{"formula": "TiCu2Al–AlN (000-1) interface", "xc": "DFT-r2SCAN", "interface energy [J/m²]": 2.31}